Simulation summary

| crystal | symmetry | theory | harmonic mean of the directional hole effective masses [mₑ] |
|---|---|---|---|
| Ca3SiO5 | P-43m, No. 215 | AM05 | 2.295 |